Calculated properties

a-InGaZnO<sub>4</sub> at a low density of 4.75 g/cm³, In atom (neighbours O at 2.08, 2.10, 2.11, 2.12 and 2.27 Å; nearest metal Zn at 3.00 Å), defect-free, melt-quenched sample 8
functional: DFT (r2SCAN)
remark: not checked against measurements; a learned potential made the glass
initial-state In 1s core-level shift (CLS) from the mean In binding energy in the defect-free film: -0.13 eV

Co(CH<sub>3</sub>N(CH<sub>2</sub>)CH<sub>2</sub>CH<sub>2</sub>N(CH<sub>3</sub>)CH<sub>3</sub>)Cl<sub>2</sub>* → CoCl<sub>2</sub>* + CH<sub>3</sub>N(CH<sub>2</sub>)CH<sub>2</sub>CH<sub>2</sub>N(CH<sub>3</sub>)CH<sub>3</sub>* on the Al/Co-terminated CoAl(110) surface
functional: harmonic transition-state theory on rev-vdW-DF2
remark: this method missed its lab check on barriers; the barrier may be too low, as DFT didn't follow the whole path
log10 of the rate constant of the forward reaction in s⁻¹ at 200 °C: 5.6
log10 of the rate constant of the forward reaction in s⁻¹ at 300 °C: 6.9
log10 of the rate constant of the forward reaction in s⁻¹ at 400 °C: 7.9
log10 of the reverse reaction rate per site in s⁻¹ at unit coverages and 300 °C: 4.3

clean (110)-oriented RuAl surface, surface Al atom (bonded to 6 Ru and 3 Al, and to C and Mo of the adsorbate; 0.1 Å below the adsorbate-free surface's top heavy atom) beside reacted Mo(CO)6 (split into C5MoO5 (on Al and Ru) and CO (on Al and Ru)), 1.00 nm⁻² coverage
functional: PBEsol ΔSCF on r2SCAN+rVV10 geometries
remark: its lab check passed, but had no case like this; other products may be lower
XPS chemical shift of Al 2p3/2 from the substrate component: 0.67 eV

zinc-blende AlAs (F-43m), O on As's site, charge -1, O relaxed off the site, no free-carrier scattering, 1e20 defects/cm³
functional: PBEsol (partly with r2SCAN force constants) + T-matrix and Boltzmann transport
remark: the same calculation in r2SCAN missed its lab check on dopants that give free carriers; the defect's scattering is probably a little low
lattice thermal conductivity κ<sub>L</sub> at 200 K: 36.8 W/(m K)
lattice thermal conductivity κ<sub>L</sub> at 400 K: 22.2 W/(m K)
lattice thermal conductivity κ<sub>L</sub> at 600 K: 16.2 W/(m K)

one additional O atom incorporated in an amorphous WSi<sub>2</sub> matrix, in one cell, at the highest saddle of the easiest endless path, with nearby atoms Si 1.76, Si 1.92, W 2.42, W 2.47, W 2.66 Å away, without zero-point energy
functional: RPBE on rescaled r2SCAN geometries
remark: not checked against measurements; for H in metallic glasses such barriers are mostly above the measured ones; a learned potential made the glass
permeability activation energy E<sub>Φ</sub> per atom referenced to ³O<sub>2</sub>(g): -0.02 eV
diffusion activation energy E<sub>D</sub>: 2.75 eV

wurtzite AlN with Zn on 8.33% of the cation sites and Hf on 8.33% of the cation sites, (0001) film at +3% biaxial strain, one quasi-random Al40Zn4Hf4N48 cell, single domain
functional: r2SCAN+rVV10
remark: not checked against measurements
e33: 2.53 C m⁻²
e31: -0.48 C m⁻²
e15: -0.11 C m⁻²
effective piezoelectric stress coefficient e<sub>31</sub>,f of a clamped film: -1.68 C m⁻²

a single Bi adatom on Ir(111)
functional: transition-state theory on RPBE with r2SCAN+rVV10's prefactor
remark: the same calculation in r2SCAN+rVV10 missed its lab check on barriers
Γ<sub>hop</sub> per path in the easiest direction at 25 °C: 2.1e+08 s⁻¹
Γ<sub>hop</sub> per path in the easiest direction at 100 °C: 1.3e+09 s⁻¹
Γ<sub>hop</sub> per path in the easiest direction at 250 °C: 9.7e+09 s⁻¹
Γ<sub>hop</sub> per path in the easiest direction at 400 °C: 3e+10 s⁻¹

the gas-phase reaction Si(CH3)2(N(CH3)2)2 + cyclo[NHSiH2NHSiH2] → Si(CH3)2(N(CH3)2)(cyclo[NSiH2NHSiH2]) + HN(CH3)2, second reactant: a molecular model of a silazane ring of two Si; surface modeled: silicon nitride
functional: PW6B95-D3(BJ)//ωB97X-D3(BJ)
remark: not checked against measurements; a structure keeps a stray imaginary mode
heat of reaction ΔH at 298 K: -28.8 kJ/mol

(123) twin in C54-TiSi<sub>2</sub>, with a the shortest axis and c the longest
functional: LAK + Landauer transport
remark: the same calculation in r2SCAN missed its lab check on pure metals' clean boundaries; a lower structure may exist
area-normalized resistance: 2.04 fΩ m²
⟨R⟩, average electron reflection probability: 55.9 %
conductance per area from the Landauer formula: 0.2738 ×10¹⁵ S/m²

YAG (yttrium aluminum garnet) (Ia-3d), Na<sub>i</sub> center, dopant-favourable growth limit, μ_Na − μ_Na(elemental) = 0 eV
functional: r2SCAN with HSE06 band edges
remark: a lower state may be missing; not checked against measurements
formation energy at the VBM for charge state +1: -0.74 eV
defect formation energy E^f for a mid-gap Fermi level: 2.39 eV

amorphous In-Ga-Zn oxide (In:Ga:Zn = 10:1:1), O atom (bonded to 4 In; 3.32 Å from the defect) at interstitial H (charge +1; as a hydroxyl; nearest metals In at 2.5 Å, In at 2.6 Å, In at 2.8 Å, In at 2.9 Å and In at 2.9 Å)
functional: DFT (r2SCAN)
remark: such values missed their lab check; a learned potential made the glass; the structure isn't a minimum in HSE06; includes a lasting rearrangement of the glass
C_Q(¹⁷O): -2.83 MHz
EFG asymmetry parameter η: 0.07

(2×1)-reconstructed Si(001) slab with the remaining surface sites capped by H atoms, reaction SiF4(g) → SiF3* + F* (dissociative adsorption) at the two atoms of one dimer (bare Si and bare Si), simulation cell of area 2.36 nm²
functional: RPBE//r2SCAN+rVV10
remark: r2SCAN+rVV10 missed its lab check on barriers
activation energy E<sub>a</sub> measured from the adsorbed state: 0.35 eV
TS energy relative to isolated reactants: 0.52 eV
E<sub>a</sub>,rev: 1.99 eV
overall barrier E<sub>b</sub> (biggest climb from any state to a downstream state in the energy diagram): 0.52 eV